1. Mg6Zn5 (C2/m): DFT (r2SCAN) free-carrier plasma energy without interband screening 6.32 eV, minimum Drude plasma frequency over polarization directions 6.02 eV, lowest plasmon energy 11.45 eV, localised surface plasmon Q factor (−ε1/ε2) for 633 nm light 1.4, solar absorptance αs (opaque) 18 %, daylight transmission at 10 nm thickness 18 %
2. ScNi5Zn7 (Imm2): DFT (r2SCAN) free-carrier plasma energy without interband screening 4.47 eV, minimum Drude plasma frequency over polarization directions 3.22 eV, lowest plasmon energy 13.27 eV, localised surface plasmon Q factor (−ε1/ε2) for 633 nm light 0.35, solar absorptance αs (opaque) 34 %, daylight transmission at 10 nm thickness 25 %